Simulation summary

We ran transition-state theory on ωB97M-V//r2SCAN+rVV10 on tetrakis(dimethylamido)molybdenum adsorbed on amorphous HfO2 with 6.7 OH per nm² (1.19 nm² cell, gas at 10 Pa) (remark: not checked against measurements; a structure isn't fully relaxed; one patch of a glass that a learned potential made) and found that its log10 of the equilibrium fractional coverage by the intact molecule at 250 °C, ignoring reactions is -4.3.
When bis(acetylacetonato)dioxomolybdenum adsorbed on a full inhibitor layer of bis(dimethylamino)dimethylsilane (bound by SiMe2(NMe2)2 → SiC4H12N* + C2H6N*; 1.3 per nm²) on W (110), bare (1.48 nm² periodic slab, gas held at 10 Pa) is calculated with transition-state theory on r2SCAN+rVV10 (remark: not checked against measurements; the inhibitors move aside, over an unknown barrier; with estimated vibrations), the log10 of the equilibrium fractional coverage by the intact molecule at 250 °C, ignoring reactions is 0.0.
When (benzene)(1,3-cyclohexadiene)ruthenium adsorbed on TiN(111) + 1 ML O (next-layer N sites) + 1/3 ML H (on O) (0.93 nm² periodic slab, gas held at 10 Pa) is calculated with transition-state theory on optB88-vdW//r2SCAN+rVV10 (remark: not checked against measurements), the log10 of the equilibrium fractional coverage by the intact molecule at 250 °C, ignoring reactions is -4.4.
We ran transition-state theory on rev-vdW-DF2//r2SCAN+rVV10 on tris(cyclopentadienyl)lanthanum adsorbed on a full inhibitor layer of (dimethylamino)trimethylsilane (bound by SiMe3(NMe2) + H* → SiC3H9* + C2H7N; 2.8 per nm²) on amorphous SiO<sub>2</sub> surface with an OH density of 4.1 nm⁻² (1.45 nm² periodic slab, gas held at 10 Pa) (remark: not checked against measurements; one patch of a glass that a learned potential made; the slab has a lower form; with estimated vibrations) and found that its log10 of the equilibrium fractional coverage by the intact molecule at 250 °C, ignoring reactions is -7.4.
When tricarbonyl(trimethylenemethane)ruthenium adsorbed on a full inhibitor layer of CF3C2H4SH (bound by CF3C2H4SH → C3H4SF3* + ½ H2; 5.7 per nm²), less one molecule per cell, on Ru (0001), bare (1.57 nm² periodic slab, gas held at 10 Pa) is calculated with transition-state theory on rev-vdW-DF2//r2SCAN+rVV10 (remark: not checked against measurements; the reference layer relaxed to a lower form; with estimated vibrations), the log10 of the equilibrium fractional coverage by the intact molecule at 250 °C, ignoring reactions is -8.8.